aq. HO2⁻ oxidation of SiH2(SiH3)-SiH3 (Si-Si bond, Si cluster model) (3 further explicit waters, etchant at 1 mol/L, multistep oxidation) was studied in LC-ωPBE-D3(BJ)/SMD//B3LYP-D4 (remark: this method missed its lab check), where its ΔG_RC relative to isolated reactants (T = 25 °C) equals 29.6 kJ/mol, its ΔG of TS1 for Si-O bond formation at 25 °C with respect to the separate reactants equals 33.0 kJ/mol, its free energy of the intermediate before bond cleavage with respect to the isolated reactants at 25 °C equals 26.0 kJ/mol, its Gibbs energy at 25 °C of the 2nd TS (forming bond Si–O, breaking bonds Si–Si and O–O) minus that of the separated reactants equals 72.5 kJ/mol and its Gibbs free energy of the product complex relative to the separated reactants at 25 °C equals -482.7 kJ/mol.
OH⁻ attack on a Sc(OH)2(H2O)-OSc(OH)2(H2O) cluster representing Sc2O3 with Sc–O bond rupture in aqueous medium (3 further explicit waters, etchant at 1 mol/L, hydrolysis) was studied in PBE0-D3(BJ)/SMD//B3LYP-D4 (remark: this method missed its lab check; includes the metal's uptake of water; the metal may hold too few waters; forms with a further bridge, which can be much lower, were left out), where its ΔG_RC relative to isolated reactants (T = 25 °C) equals -69.2 kJ/mol, its ΔG(separated reactants → TS) at 25 °C for Sc–O rupture equals -22.1 kJ/mol and its Gibbs free energy of the product complex relative to the separated reactants at 25 °C equals -36.9 kJ/mol.
Within ωB97M-V/C-PCM//B3LYP-D4, the aqueous cleavage of the Si-C bond of Si(CH2SiH3)2(OH)-CH2SiH3 (a cluster model of SiC or SiCO) by HF2⁻ (3 further explicit waters, etchant at 1 mol/L, associative path) (remark: this method missed its lab check) is found to have a ΔG_RC relative to isolated reactants (T = 25 °C) of 23.2 kJ/mol, a ΔG of TS1 for Si-F bond formation at 25 °C with respect to the separate reactants of 80.2 kJ/mol, a Gibbs energy of the addition intermediate at 25 °C measured from the isolated reactants of 61.5 kJ/mol, a Gibbs free energy of TS2 (Si–C bond cleavage with H transfer) relative to the separated reactants at 25 °C of 148.7 kJ/mol and a Gibbs free energy of the product complex relative to the separated reactants at 25 °C of -70.9 kJ/mol.
Within LC-ωPBE-D3(BJ)/SMD//B3LYP-D4, the aqueous oxidation of the Ge-Ge bond of GeH3-GeH3 (a cluster model of germanium) by HO2⁻ (3 further explicit waters, etchant at 1 mol/L, one-step oxidation) (remark: this method missed its lab check) is found to have a ΔG_RC relative to isolated reactants (T = 25 °C) of 15.9 kJ/mol, a Gibbs energy of the transition state relative to the separated reactants (2 Ge-O bonds form, Ge-Ge breaks, O-O breaks and H transfer, 25 °C) of 150.5 kJ/mol and a Gibbs free energy of the product complex relative to the separated reactants at 25 °C of -324.4 kJ/mol.